Simulation summary

We ran DFT (r2SCAN) on ZrC (No. 225) (in shear on (110) along [1-10], other stresses relaxed) (remark: past the first instability in r2SCAN) and found that its bond distance r_Zr–C (bond with the largest elongation, shear strain 35%) is 2.967 Å.